Computed values

interstitial C atom at the coincidence interface formed by the Al₃Sc(111) and Ru(0001) surfaces, one impurity atom per 0.87 nm², near-coincidence match of 3:13 surface cells, in-plane rotation 16.1°, misfit accommodated by straining the ruthenium 2.7% and 2.7%; r²SCAN (remark: not checked against measurements; an idealized interface, with no sites tried inside the Ru; the conductor would break within itself first); free-surface segregation energy from an interstitial site in bulk Al3Sc (negative if bound) (solute on the Ru fracture surface) -1.25 eV
interstitial B at the Al₃Sc(111)/N-terminated TiN(111) coincidence interface, one solute per 0.87 nm² of interface, lattice-matched at 1:4 surface cells with a 0° twist, mismatch strain of -3.4% and -3.4% taken up by TiN; r²SCAN (remark: not checked against measurements; an idealized interface, with no sites tried inside the TiN; the conductor would break within itself first); free-surface segregation energy from an interstitial site in bulk Al3Sc (negative if bound) (solute on the Al3Sc fracture surface) -1.05 eV
interstitial F atom at the coincidence interface formed by the Al₃Sc(111) and Ti(0001) surfaces, one impurity atom per 0.87 nm², near-coincidence match of 1:4 surface cells, in-plane rotation 0°, misfit accommodated by straining the titanium -1.6% and -1.6%; r²SCAN (remark: not checked against measurements; an idealized interface, with no sites tried inside the Ti; the conductor would break within itself first); free-surface segregation energy from an interstitial site in bulk Al3Sc (negative if bound) (solute on the Al3Sc fracture surface) -2.55 eV